First-principles data

Crystal; Space group; System; Theory; Orientationally averaged effective hole mass (harmonic average) [m0]; Elastic strain energy [meV per atom]; Mean in-plane stress σ∥ (positive = tensile) [GPa]
InGa3Al2N6; P3m1; +2.25% biaxial strain in the (0001) plane; PBE; 0.718; 12.97; 7.486